First-principles data

When FeF3 (R-3c) is measured, the saturation magnetisation is 0.004 T (300 K, weak net moment of antiferromagnet). When FeF3 (pyrochlore, Fd-3m) is measured, the ordered moment is 3.32 μB (for Fe, neutron diffraction). With r²SCAN+U, we obtain for FeF₃ (space group P6₃22, #182) a largest atomic moment of 4.08 μB, a magnetisation of 0.00 T and a lead of parallel spins over the best other order of -119 meV per magnetic atom. With r2SCAN, we obtain for VRuIr₆ (space group Immm, #71) a largest atomic moment of 0.77 μB, a magnetisation of 0.04 T, a size of the spin polarisation at Fermi level of 4 % and a lead of parallel spins over the best other order of 27.5 meV per magnetic atom.